First-principles data

| Formula | Case | Method | Remark | Result |
|---|---|---|---|---|
| Ru(0001), with a quarter layer of O in hcp hollows (2×2) | band of the C-C stretch of CH bonded to two C and Pt (mixed with the bend of CH bonded to two C and Pt; C-C stretch of CH3 bonded to C; the highest in wavenumber of 3 such; one mode per cell) at the reacting site after the step Pt(MeCp)Me3 → Pt(MeCp)Me2* + Me*, 1.0 nm² cell | DFT-PBEsol | not checked against measurements; the product may have lower forms | per-cell infrared absorption intensity for light polarized normal to the surface 15 km/mol |
| SH/H-terminated Ge(100)-(2×1) (one of each per dimer, all SH on the same side of the dimer row) | band of the rock of CH3 bonded to N (mixed with the antisymmetric N-C stretch of CH3 bonded to N; the 3rd highest in wavenumber of 3 such; 6 modes per cell) at the reacting site after the step S-H* + Hf(NMe2)4 → S-Hf(NMe2)3* + HNMe2, 1.3 nm² supercell | DFT-PBEsol | not checked against measurements; the product may have lower forms | per-cell infrared absorption intensity for light polarized normal to the surface 1.1 km/mol |
| OH/H-terminated Si(100)-(2×1) (one of each per dimer, all OH on the same side of the dimer row) | band of the bend of OH bonded to Si (one mode per cell) at the reacting site after the step O-H* + MoO2Cl2 → O-MoO2Cl* + HCl, 1.2 nm² supercell | DFT-PBEsol | not checked against measurements; the product may have lower forms | per-cell infrared absorption intensity for light polarized normal to the surface 99 km/mol |
| SiO2(101) (α-cristobalite, 4.9 single silanols/nm²) | band of the bend of CH bonded to two C and Ru (mixed with the Si-O stretch of OH bonded to Ru and Si; the 5th highest in wavenumber of 5 such; 7 modes per cell) at the reacting site before the step O-Ru(C5H5)* + HCOOH → O-Ru(O2CH)* + CpH (earlier: RuCp2 binds at O-H and loses Cp as CpH), 1.6 nm² supercell | DFT-PBEsol | not checked against measurements; rough, from few k-points | IR band intensity per simulation cell (sum over both field directions parallel to the surface) 290 km/mol |
| clean Mo(110) | band of the in-plane vibration of H bonded to three Mo (mixed with the up-and-down vibration of H bonded to three Mo; the lower in wavenumber of 2 such; one mode per cell) at the reacting site after the step AlHMe2 → AlMe2* + H*, 1.1 nm² supercell | r2SCAN+rVV10 | not checked against measurements; the product may have lower forms | per-cell infrared absorption intensity for light polarized normal to the surface 2.4 km/mol |
| clean Ir(111) | band of the rock of CH3 bonded to C (mixed with the twist of CH2 bonded to C and Ir; the highest in wavenumber of 3 such; 2 modes per cell) at the reacting site after the step ZnEt* → Zn* + Et* (earlier: ZnEt2 dissociates at its bond to Et), 1.0 nm² supercell | DFT-PBEsol | not checked against measurements; the product may have lower forms | per-cell infrared absorption intensity for light polarized normal to the surface 0.1 km/mol |
| β-Si3N4(0001) with 6.0 NH2/nm² and 6.0 NH/nm² | band of the antisymmetric N-H stretch of NH2 bonded to Si (one mode per cell) at the reacting site after the step N-H* + Hf(NEtMe)4 → N-Hf(NEtMe)3* + HNEtMe, 1.5 nm² supercell | DFT-PBEsol | not checked against measurements; the product may have lower forms; rough, from few k-points | IR band intensity per simulation cell (sum over both field directions parallel to the surface) 17 km/mol |
| surface-hydroxylated α-Al2O3(0001) with bridge-bonded OH at an areal density of 15.3 nm⁻² | band of the bend of OH bonded to two Al and Ru (the 3rd highest in wavenumber of 3 such; 2 modes per cell) at the reacting site after the step O-H* + Ru(EtCp)2 → O-Ru(EtCp)* + EtCpH, 1.4 nm² supercell | rev-vdW-DF2 | not checked against measurements; the product may have lower forms | per-cell infrared absorption intensity for light polarized normal to the surface 38 km/mol |